r2SCAN+rVV10 predicts that Re adatom on free-standing graphene with a F-passivated six-atom pore (one ring missing), one F on each of the 6 rim atoms (remark: this method missed its lab check) has a ΔETS for passing through the sheet (ref. bulk Re) of 8.26 eV and an energy at the top of the pass-through path measured from the adatom state on the pristine monolayer of 0.46 eV.